Simulation summary

compound & symmetry & case & method & remark & result & experimental value \\
\hline
MgSc2GeO6 & R3 & Y substituting for Sc (site 1 of 2), 1 in 14 & vdW-DF3-opt1 & doubtful: it includes the strain energy of another functional's geometry & ΔE_sub 0.26 eV & - \\
BaGa₂Ge₂(101̄1) & P3̄m1, #164 & 6.7 Å film & SevenNet-l3i5 (machine-learned potential) & - & E_surf 0.34 J m-2 & - \\
ZrRu₃C & Pm3̄m, #221 & Mo dopant on a Zr site, 1 in 8 & r2SCAN-L & doubtful: it includes the strain energy of another functional's geometry & ΔE_sub 2.86 eV & - \\
Y₆FeTe₂ & P6̄2m, #189 & Cl dopant on a Te site, 1 in 6 & r2SCAN+rVV10 & - & DOS within ~0.4 eV of E_F 0.852 states/eV per atom; spin polarization ratio near the Fermi energy 3.16 %; total magnetic moment per cell 3.875 μ_B; max. atomic spin moment m_s 2.608 μ_B & - \\
MoAlN₂(112̄0) & P3m1, #156 & 9.0 Å film & DFT-r2SCAN & - & DOS within ~0.2 eV of E_F 0.293 states/eV per atom & - \\
Sc₈AgGa₂ & C2/m, #12 & neutral Ga vacancy, 33-atom cell & DFT-PBEsol & - & mean outward NN displacement Δr around the defect -0.122 angstrom; displacement d_max of the most displaced host atom 0.929 angstrom & - \\
gallium(III) sulfide (Ga₂S₃) & - & two-dimensional (2D) nanosheet & DFT-HSE06 & - & EA 4.37 eV & - \\
VRuCoGa & F-43m & (110) surface, 8.2 Å film & DFT-PBEsol & - & E_surf 2.19 J m-2 & - \\
ZrSn₃S₅Se₃ & P3m1, #156 & Te dopant on a S site (site 3 of 5), 1 in 15 & SevenNet-0+D3(BJ) (machine-learned potential) & - & ΔE_sub 1.08 eV & - \\
Pd₄AuIn(010) & C2/m, #12 & 5.9 Å film & DFT-r2SCAN & - & E_surf 1.57 J m-2 & - \\
Co₂Ni₃ & I4/mmm, #139 & - & DFT-r2SCAN & - & lattice parameter a 2.439 angstrom; length of lattice vector c 17.78 angstrom; density ρ 9.228 g/cm^3; mean NN distance 2.439 angstrom; smallest interatomic separation 2.439 angstrom & Co0.4Ni0.6 (alloy, Fm-3m): density 9 g/cm³ (film, electrodeposited) \\
MgHg2Zn2Se5 & I-4m2 & Be substituting for Mg, 1 in 5 & r2SCAN+D3(BJ)-ATM+SOC & doubtful: it includes the strain energy of another functional's geometry & ΔE_sub 1.15 eV & - \\
CaLaZn & I4mm, #107 & - & r2SCAN+SOC & doubtful: it includes the strain energy of another functional's geometry & heat of formation -0.19 eV per atom & - \\
InAlS2 & I4/mcm & (100) surface, 11.7 Å film & r2SCAN+D4 & - & VBM depth below vacuum 5.25 eV & - \\
Ca₂Rh₂SiGeN₂ & P2₁/m, #11 & - & HSE03 & - & computed E_g 0.00 eV & - \\
Pd2Al & I4/mmm & (101) surface, 14.1 Å film & HISS & - & electron work function 4.32 eV & - \\